Sn4Li5Na2 (R-3m) | DFT-r2SCAN | bandgap calculated with spin–orbit coupling (SOC) 0.00 eV